Calculations on the gas-phase insertion SiH(N(CH3)2)3 + SiH2 → CH3N(CH3)Si(N(CH3)2)(SiH3)N(CH3)CH3 with transition-state theory with Eckart tunneling on ωB97M-V//ωB97X-D3(BJ) (remark: this method missed its lab check on rates; in ωB97M-V at 300 °C it's limited by collisions, so only an upper bound; overstated, as the saddle lies below the reactants; may be far slower at low pressure) yield a log₁₀ of the second-order rate constant (cm³ molecule⁻¹ s⁻¹) in the infinite-pressure limit at 100 °C of -9.4, a log₁₀ of the second-order rate constant (cm³ molecule⁻¹ s⁻¹) in the infinite-pressure limit at 200 °C of -9.3, a log₁₀ of the second-order rate constant (cm³ molecule⁻¹ s⁻¹) in the infinite-pressure limit at 300 °C of -9.3 and a log₁₀ of the second-order rate constant (cm³ molecule⁻¹ s⁻¹) in the infinite-pressure limit at 400 °C of -9.5.

Calculations on the isolated neutral Si–Pt diatomic system (lowest electronic state found, relative to the separate atoms) with scalar-relativistic PBE0 (remark: not checked against measurements; lacks spin-orbit coupling, which matters here) yield an interatomic potential at 1.5 Å of 5.916 eV, an interatomic potential at 1.6 Å of 1.052 eV, an interatomic potential at 1.8 Å of -3.750 eV and an interatomic potential at 2 Å of -5.089 eV.

With r2SCAN+rVV10, we obtain for a surface O atom (bonded to 3 Zn; level with the surface's top heavy atom; one of 8 alike) of adsorbate-free wurtzite-type ZnO(10-10) a minimum O–Zn bond length of 1.84 Å and a maximum O–Zn bond length of 1.91 Å.

Calculations on the reaction Si-O + CH3OH → Si-OCH3 + H-O of one molecule with one Si-O bond in SiO2 glass (at one 1.62 Å bond picked for a low product, with the attacked Si bonded to 4 O, and the leaving O to 2 Si at an angle of 143° to the bond, with the molecule beside it, before it reacts) with r2SCAN+rVV10 (remark: a learned potential made the glass) yield a Bader charge on the attacked Si atom of 3.26 e, a QTAIM charge of the leaving O atom of -1.63 e, a Bader charge of the molecule-derived O of -1.18 e and an AIM charge on the hydrogen atom being transferred of 0.61 e.

With CCSD(T)//ωB97X-D3(BJ), we obtain for gaseous RuO2F2 (name: difluorodioxoruthenium) (remark: not checked against measurements; a large triples correction) an anion VDE of 3.35 eV.

With HSE06 ΔSCF on r2SCAN geometries, we obtain for a Ga atom (with a share of the trapped electrons; neighbours O at 1.85, 1.87 and 1.90 Å; nearest metal In at 2.57 Å; 3.33 Å from the defect) at interstitial H (charge -1; as a hydroxyl; nearest metals Ga at 2.4 Å, Ga at 2.5 Å, Zn at 2.6 Å, Zn at 2.7 Å and In at 2.8 Å) in amorphous phase of In-Ga-Zn-O with 1:3:2 cation stoichiometry (remark: not checked against measurements; a learned potential made the glass; metals trap two of the electrons, and in HSE06 such forms are almost never as stable as charge +1; without the cell's charged background, about 0.2 eV higher per unit of positive charge) a Ga 2p binding energy relative to the average for gallium in the defect-free film of -0.32 eV.

Calculations on an O atom (bonded to 2 Ga and 1 Zn; 2.75 Å from the defect) at interstitial H (charge +1; as a hydroxyl; nearest metals Zn at 2.5 Å, Zn at 2.5 Å, Zn at 2.5 Å, Ga at 3.2 Å and Ga at 3.2 Å) in amorphous phase of In-Ga-Zn-O with 1:2:1 cation stoichiometry with r2SCAN (remark: such values missed their lab check; a learned potential made the glass) yield a ¹⁷O quadrupole coupling constant (C_Q) of 5.14 MHz and a quadrupolar asymmetry of 0.59.

With harmonic transition-state theory on optB88-vdW//rev-vdW-DF2, we obtain for the reaction cyclo[CH(CH(CH3)2)CH2CH2CH(CH3)CH2CH2]* → cyclo[C(CH(CH3)2)CH2CH2CH(CH3)CH2CH2]* + H* on Ru(10-11) (remark: the same calculation in rev-vdW-DF2 missed its lab check on barriers; a lower path, on which other bonds change too, may exist) a log10 k_f(200 °C) in s⁻¹ of -0.9, a log10 k_f(300 °C) in s⁻¹ of 1.5, a log10 k_f(400 °C) in s⁻¹ of 3.1, a log10 of the reverse rate constant in s⁻¹ at 300 °C, per site at unit coverages of 3.1 and a log10 of the reactive sticking coefficient at 300 °C of -3.0.